| compound | system | method | remark | stable charge state at the VBM of GaAs [e] | most stable defect charge when the Fermi energy is at the bottom of the GaAs conduction band [e] |
|---|---|---|---|---|---|
| As dangling bond (backed by two Ga and one As) with O in place of the As near the interface of Al2O3 on As-terminated GaAs(001) | bottom As-terminated (001) GaAs/Al2O3 interface #2, site 1.2 Å into GaAs | r²SCAN | one site in one model; shallow levels aren't counted; the defect moves or rebonds away from this site | 1 | -2 |
| an O vacancy near the interface of HfO2 on GaAs(110) | 2.0 Å into the amorphous HfO2 from interface 1, the upper (110) face of GaAs against HfO2, at a site bonded to 3 Hf | TASK | one site in one model; shallow levels aren't counted; a lower structure may be missing | 2 | -2 |